- Ba3Ru2O7 in Cmmm: r2SCAN+rVV10 heat of formation -2.20 eV per atom
- LaPt4Cu in P-6m2: DFT-r2SCAN heat of formation -0.78 eV per atom
- UTiF6 in Immm: r2SCAN+U heat of formation -3.77 eV per atom
- Ti4NbMn5 in P4/mmm: DFT-r2SCAN heat of formation -0.10 eV per atom
- Nb3Fe8Al in P3m1: DFT-r2SCAN heat of formation -0.07 eV per atom
- C18H11O7PRe2 in P-1: r2SCAN+rVV10 heat of formation -0.30 eV per atom
- HoOs2 in P63/mmc: DFT-r2SCAN heat of formation -0.39 eV per atom
- Rb2Sr2UO6 in C2/m: DFT-r2SCAN heat of formation -2.88 eV per atom
- CaYMn4Ge4 in P4/mmm: DFT-r2SCAN heat of formation -0.55 eV per atom
- Ti2Mn3Ge in R-3m: DFT-r2SCAN heat of formation -0.27 eV per atom
- LuHfH4 in P4/mmm: DFT-r2SCAN heat of formation -0.66 eV per atom
- RbYHgBr6 in P-31c: r2SCAN+rVV10 heat of formation -1.55 eV per atom